DFT results

amorphous HfO₂ on an amorphous In₂O₃ substrate, mean line of the regular In atoms inside the amorphous In2O3 in a stack | HSE06 ΔSCF (remark: one small model of the interface) | difference of the In 3d binding energy from that of gaseous InCl3 (the solid's counted from the valence band maximum of amorphous In2O3, and the gas's from the vacuum level): -11.24 eV
Al2O3 on In0.5Ga0.5As(110), mean line of the regular In atoms inside the In0.5Ga0.5As in a stack | r²SCAN ΔSCF on HSE06 geometries (remark: one small model of the interface; the alloy is an ordered stand-in) | difference of the In 3d binding energy from that of gaseous InCl3 (the solid's counted from the valence band maximum of In0.5Ga0.5As, and the gas's from the vacuum level): -9.27 eV